- α-cristobalite SiO2(101) with 4.9 single silanols per nm², band of the bend of CH bonded to two C and Ru (the 7th highest in wavenumber of 8 such; one mode per cell) at the reacting site after the step Ru(chd)(CO)3 → Ru(chd)(CO)2* + CO (chd = 1,3-cyclohexadiene), 1.6 nm² cell: r2SCAN+rVV10 (remark: the product may have lower forms) share of the named motion in the band 61 %
- reactant complex (RC) of the protolysis RhCl₃(g) + HBr(g) → RhBrCl₂(g) + HCl(g), S = 0: ωB97X-D3(BJ) Rh-Cl distance (bond that the reaction breaks) 2.20 Å, Rh-Cl Mayer bond order (bond that the reaction breaks) 1.01, H-Br distance (bond that the reaction breaks) 1.43 Å, H-Br Mayer bond order (bond that the reaction breaks) 0.93, Rh-Br distance (bond that the reaction forms) 2.59 Å, Rh-Br Mayer bond order (bond that the reaction forms) 0.45
- amorphous InGaO_x (In/Ga = 1/1), Ga atom (bonded to 4 O; 3.97 Å from the defect) at an O vacancy (charge +2; the missing O was bonded to 2 In and 1 Ga; nearest metals In at 1.9 Å, In at 2.3 Å, Ga at 2.6 Å, Ga at 3.1 Å and In at 3.2 Å): r2SCAN (remark: such values missed their lab check; a learned potential made the glass) quadrupole coupling C_Q of ⁷¹Ga 21.7 MHz, field-gradient asymmetry η 0.16
- the aqueous equilibrium [Hf(C2H4NO2)(OH)5]²⁻ + C2H5NO2 ⇌ [Hf(C2H4NO2)2(OH)4]²⁻ + H2O, ligand, in any protonation state: glycinate: r2SCAN-D4/SMD//B3LYP-D4 with no outer waters (remark: not checked against measurements, and ωB97M-V/SMD's mean absolute error on binding constants is 9.3 log units) log10 of the equilibrium constant at 25 °C 2.5
- Al2O3 on cation-terminated In0.5Ga0.5As(001), O atom (bonded to 3 Al at 1.77 to 1.80 Å; 2.3 Å from the defect's centre; 2.7 Å into the amorphous Al2O3 from the interface) at an O vacancy (charge 0; 1.7 Å into the amorphous Al2O3 from the interface) in a stack: r2SCAN ΔSCF on HSE06 geometries (remark: atoms' shifts narrowly missed their lab check; one small model of the interface; the alloy is an ordered stand-in; includes a wider rearrangement of the stack; its carriers may lie in a trap of the stack's own) core-level O 1s binding-energy shift (relative to the same atom without the defect) 1.52 eV
- amorphous InGaO_x (In/Ga = 1/2), O vacancy holding one H (charge 0; as H on metal; the missing O was bonded to 3 Ga; nearest metals Ga at 1.6 Å, Ga at 2.2 Å, Ga at 2.6 Å, Ga at 2.8 Å and Ga at 3.1 Å): HSE06 on r2SCAN geometries (remark: not checked against measurements; a learned potential made the glass; this form is never the stable one in HSE06) standard deviation of the whole ESR pattern from In, Ga and H hyperfine splittings 206.7 mT, standard deviation of the whole ESR pattern from In, Ga and H hyperfine splittings (without the nucleus that adds most) 54.5 mT, participation ratio of the spin (as a share of a cell of about 180 atoms) 0.040
- 4H-SiC (P63mc) with Mg on 2.78% of the C sites (1.3×10²¹ cm⁻³), periodic array of neutral dopants, site beside 4 Si (quasi-cubic), at the undoped r2SCAN lattice, site symmetry 1, no spin-orbit coupling: LAK on r2SCAN geometries (remark: not checked against measurements; another form is close in energy, and other methods may prefer it) band velocity relative to the undoped band's (corrected for the array's band folding, valence band, at the level that one hole per dopant would reach) 0.93, spectral weight kept by the unfolded band (valence band, at the level that one hole per dopant would reach) 84 %, share of the band on Mg (valence band, at the level that one hole per dopant would reach) 0.2 %, share of the band on the replaced atom before doping (valence band, at the level that one hole per dopant would reach) 1.9 %
- amorphous 1:2:1 indium-gallium-zinc oxide, O atom (bonded to 1 In, 1 Ga and 1 Zn; 3.22 Å from the defect) at an O vacancy holding one H (charge -1; as H on metal; the missing O was bonded to 1 In and 2 Ga; nearest metals Ga at 1.9 Å, Ga at 1.9 Å, Zn at 3.0 Å, Ga at 3.1 Å and Ga at 3.2 Å): LAK on r2SCAN geometries (remark: such values missed their lab check; a learned potential made the glass; it may ionize in a larger cell; metals trap two of the electrons, and in HSE06 such forms are almost never as stable as charge +1; includes a lasting rearrangement of the glass) quadrupole coupling C_Q of ¹⁷O 6.02 MHz
- H-covered Si(111), reaction CH3(g) + H* → CH4(g) (abstraction by a radical) at a surface Si atom, 1.15 nm² cell: RPBE//r2SCAN+rVV10 (remark: not checked against measurements) adsorption energy before reaction (negative if bound) 0.03 eV, reaction energy (from the separated reactants to the separated products) -1.31 eV, reaction energy (from the separated reactants to the adsorbed products, before desorption) -1.26 eV, desorption energy of the gaseous product -0.05 eV
- atomic Cl adsorbed on Ni/Si-terminated NiSi(111) precovered with 2.6 PF$_{3}$ per nm², slab cell with a surface area of 1.16 nm²: RPBE//rev-vdW-DF2 (remark: the same calculation in rev-vdW-DF2 missed its lab check on clean surfaces) adsorption energy (negative if bound) -3.38 eV, change in adsorption energy from the clean surface (positive if weaker) 0.07 eV
- the reaction Mo(N(CH3)2)3(NH3)* → Mo(N(CH3)2)3(NH2)* + H* on Mo/N-terminated β-Mo2N(001): RPBE//rev-vdW-DF2 (remark: the barrier may be too low, as DFT didn't follow the whole path) activation barrier from the adsorbed reactant 1.21 eV
- amorphous 1:3:2 indium-gallium-zinc oxide, O atom (bonded to 2 Ga and 1 Zn; 3.92 Å from the defect) at interstitial H (charge -1; as H on metal; nearest metals Zn at 1.7 Å, Zn at 1.7 Å, Ga at 2.6 Å, Ga at 3.0 Å and Zn at 3.6 Å): r2SCAN (remark: not checked against measurements; a learned potential made the glass; usually not the lowest form at this charge; without the cell's charged background, about 0.2 eV higher per unit of positive charge; with the core hole its sign may differ) initial-state O 1s binding-energy shift (relative to its element's mean in the defect-free film) -0.43 eV, initial-state O 1s binding-energy shift (relative to the same atom without the defect) 0.10 eV